V2CuCS2 [No. 156] was studied in PET-OMAD-S (machine-learned potential), where its lowest optical phonon frequency at Γ (imaginary shown as negative) equals 85.51 cm^-1.
Within CHGNet 0.3.0+D3(BJ) (machine-learned potential), HfZr4S3Se7 [P3m1] (+1% uniaxial strain along [11-20]) is found to have an atomic volume of 23.9 Å³ per atom.